At the PBEsol level, the chromium cobalt arsenide Cr3CoAs4 (space group No. 10) shows a mean bond length between the Co site and its 8 nearest neighbours of 2.480 Å. According to PBE, intermetallic MnCo3 (space group No. 10) has a mean bond length between the Co site and its 8 nearest neighbours of 2.466 Å.